DFT results

Task: estimate the r²SCAN result for K2NiF4-type potassium tetrafluoromanganate(II).
Answer: formation enthalpy -3.0 eV atom⁻¹

Task: estimate the LDA result for PtTa2S2Se4 in P3m1 (remark: doubtful: it includes the strain energy of another functional's geometry).
Answer: formation enthalpy -0.5 eV atom⁻¹